With r²SCAN, we obtain for monoclinic Y₃Pd₄Sn (Pm, No. 6) an ω_p of 3.39 eV, a r.m.s. Fermi speed of 4.22 ×10⁵ m/s, a ρ_0λ product of 19.5 ×10⁻¹⁶ Ω m², a lowest Drude plasma frequency of 2.73 eV, a maximum Drude plasma frequency of 3.78 eV and a resistivity × MFP along the best axis of 16.0 ×10⁻¹⁶ Ω m².